## rhombohedral Lu₂AsBi (space group R3̄m)
PBE+D3 results
bulk modulus: 68 GPa

## rocksalt hafnium nitride
r²SCAN results
bulk modulus: 292 GPa
experimental value: bulk modulus = 306 GPa (rock salt, from single-crystal elastic constants)